compound  system  theory  remark  electric quadrupole interaction constant C_Q(⁶⁷Zn) [MHz]  electric field gradient asymmetry parameter
amorphous InGaZnO4 with a low mass density of 5.53 g cm⁻³  Zn atom (bonded to 5 O; to 4 O without the defect; 3.97 Å from the defect) at an O vacancy (charge +2; the missing O was bonded to 2 In and 1 Ga; nearest metals In at 2.1 Å, In at 2.5 Å, Ga at 2.6 Å, Ga at 3.2 Å and Zn at 3.6 Å)  r2SCAN  such values missed their lab check; a learned potential made the glass; includes a lasting rearrangement of the glass  -28.6  0.33